r²SCAN with HSE06 band edges run on BiBO3 (P21/c), Be on B's site (remark: further charges may be stable) finished: (0/−) charge transition level above the VBM = 0.39 eV, (0/−) charge transition level below the CBM = 4.04 eV
HSE06 run on tetragonal SrTiO3 (I4/mcm), Li on Sr's site (remark: By its imaginary polar vibration the perfect crystal would distort at 0 K, and these numbers are for the undistorted form) finished: (+/−) charge transition level above the VBM = 0.66 eV, (+/−) charge transition level below the CBM = 2.73 eV
r²SCAN with HSE06 band edges run on Mg6GeO8 (No. 225), fluorine atom occupying an oxygen lattice site (F_O), Wyckoff site 24e at 0.23, 0, 0, growth conditions giving the lowest defect formation energy finished: defect formation energy at mid-gap = 0.46 eV
r²SCAN+U run on (010) V2Y2O7 surface (No. 2), top layer O, then YO finished: γ_surf = 1.0 J/m²
r²SCAN with HSE06 band edges run on Li4UO5 (I4/m), U vacancy, in the growth that favours it most finished: defect formation energy ΔHD,q (q = -4, EF = EV) = 16.69 eV, defect formation energy ΔHD,q (q = -5, EF = EV) = 19.97 eV, defect formation energy ΔHD,q (q = -6, EF = EV) = 23.69 eV
r²SCAN run on Cu2ZnSi0.625Ge0.375S4 (Pmn21), random alloy finished: heat of mixing = 0.8 meV per atom, interaction parameter Ω = 0.028 eV per shared site, ρ_calc = 4.18 g/cm3, relative volume of mixing ΔV_mix/V_Vegard = 0.0 %
HSE06 run on zircon-type CrCaO4, chromium vacancy (V_Cr) finished: (2+/+) charge transition level above the VBM = 0.28 eV, (2+/+) charge transition level below the CBM = 3.41 eV, (+/0) charge transition level above the VBM = 2.60 eV, (+/0) charge transition level below the CBM = 1.09 eV
r²SCAN run on (012) TiSr2BaO5 surface (No. 71), top layer Sr, then BaTiO5, from the bulk band edges finished: VBM depth below vacuum = 4.4 eV
r²SCAN+rVV10 run on (110) ZnLa3O surface (No. 74), top layer La, then LaZn and, on the other side, top layer O, then La finished: average surface energy = 1.10 J/m², mean tensile surface stress averaged over in-plane directions = 0.5 N/m
HSE06 run on NbScO4 (No. 30), nitrogen atom occupying an oxygen lattice site (N_O), crystallographic site 4c, frac. coords. [0.34, 0.74, 0.57] (remark: further charges may be stable) finished: (3+/−) charge transition level above the VBM = 1.94 eV, (3+/−) charge transition level below the CBM = 2.97 eV
r²SCAN run on (10-1) GaMg3Sr surface (No. 11), top layer Sr, then Mg finished: tensile surface stress τ averaged over in-plane directions = 0.5 N/m
r²SCAN run on (110) Mg4P6ON12 surface (No. 217), top layer a half layer of P, then 2 N, from the bulk band edges finished: VBM depth below vacuum = 6.8 eV